We ran HSE06 on the platinum interstitial in diamond cubic Si (space group No. 227) (charge +1, spin 1/2, about C2h symmetry, nucleus: Pt with 6 Si at 2.38 to 2.43 Å, part of the defect, 2.38 Å from the atom with the most spin) (remark: transition-metal guests' couplings missed their lab check; probably depends on the cell's size; much of the isotropic part may be the PAW potential's error; the orbital term is left out, and may be large) and found that its principal ¹⁹⁵Pt hyperfine value (smallest in size) is -313 MHz, its principal ¹⁹⁵Pt hyperfine value (middle in size) is -317 MHz, its principal ¹⁹⁵Pt hyperfine value (largest in size) is -411 MHz and its core-polarization part of the isotropic ¹⁹⁵Pt hyperfine coupling is -184 MHz.